First-principles data

Hg2Fe3O2F7 (C2/m, no. 12) by PBE+U -> mass density 5.99 g cm⁻³
UPtAs (P63/mmc) by r²SCAN -> mass density 13.41 g cm⁻³, energy above the convex hull of competing phases -20 meV per atom, cohesive energy 5.68 eV atom⁻¹, DOS at the Fermi level 0.70 per eV per atom